Calculated properties

r2SCAN+rVV10 predicts that Cu(110) [Fm$\bar{3}$m] on a W(110) [Im$\bar{3}$m] substrate, fit 2 has a work of separation of 4.27 J m⁻², a shortest interfacial contact distance of 2.52 Å and a contact potential difference of -0.522 eV.

HSE06+SOC predicts that the In$_x$Ga$_{1-x}$P (x = 0.5)/In$_x$Al$_{1-x}$P (x = 0.4375) heterojunction grown on GaAs(001) has a CBO (second layer relative to the first layer) of -0.0858 eV, a VBO (first layer relative to the second layer) of 0.322 eV, a theoretical E$_g$(first layer) of 1.94 eV and a theoretical E$_g$(second layer) of 2.18 eV.